Computed values

compound	case	functional	remark	log10 of the rate constant from the adsorbed state in s⁻¹ at 250 °C
Si-CH3-terminated amorphous SiO2 (4.1 groups per nm²)	reaction MoCl5 → MoCl4* + Cl* (opening one of the surface's Si-O bonds), 1.45 nm² supercell, gas pressure 10 Pa	transition-state theory on rev-vdW-DF2//r2SCAN+rVV10	this method missed its lab check on sticking probabilities; may include the release of crowding strain; one patch of a glass that a learned potential made; the slab may have a lower form; with estimated vibrations	-5.6
non-crystalline HfO2 with 6.7 surface OH groups per square nanometer	reaction O-H* + Ru(tmm)(CO)3 → O-Ru(CO)3(tmm·H)* (Ru(tmm)(CO)3 = tricarbonyl(trimethylenemethane)ruthenium) at a full inhibitor layer of aniline (bound by aniline + OH* → C6H6N* + H2O; 4.2 per nm²), 1.19 nm² supercell, gas pressure 10 Pa	transition-state theory on optB88-vdW//r2SCAN+rVV10	not checked against measurements; from a constrained structure, not a true saddle; one patch of a glass that a learned potential made; with estimated vibrations	-30.6
non-crystalline Al2O3 with 7.2 surface OH groups per square nanometer	reaction O-H* + Mo(cht)(CO)3 → O-Mo(CO)3(cht·H)* (Mo(cht)(CO)3 = tricarbonyl(cycloheptatriene)molybdenum), 1.11 nm² supercell, gas pressure 10 Pa	transition-state theory on HSE06-D3(BJ)//r2SCAN+rVV10	r2SCAN+rVV10 missed its lab check on sticking probabilities; a lower path may exist; one patch of a glass that a learned potential made; the slab has a lower form; with estimated vibrations	-0.6
β-Si3N4(0001) slab carrying 6.0 OH and 6.0 NH surface groups per nm²	reaction O-[C3H9Si]* + Hf(NMe2)4 → O-Hf(NMe2)3* + [C3H9Si]NMe2 (Hf(NMe2)4 = tetrakis(dimethylamido)hafnium) at a full inhibitor layer of (dimethylamino)trimethylsilane (bound by SiMe3(NMe2) + H* → SiC3H9* + C2H7N; 2.0 per nm²), 1.50 nm² supercell, gas pressure 10 Pa	transition-state theory on rev-vdW-DF2//r2SCAN+rVV10	not checked against measurements; from a constrained structure, not a true saddle; the slab has a lower form; with estimated vibrations	-11.8